formula  case  functional  remark  mean initial-state O 1s binding-energy shift (relative to the same atoms without the defect) [eV]
InGaZnO4 (amorphous, quench rate = 270 K/ps)  12 O atoms (those within 4 Å of the defect) at an O vacancy (charge 0; the missing O was bonded to 1 In, 1 Ga and 2 Zn; nearest metals Ga at 1.7 Å, In at 1.8 Å, Zn at 2.5 Å, Zn at 2.6 Å and Ga at 3.4 Å)  r2SCAN  not checked against measurements; a learned potential made the glass  0.04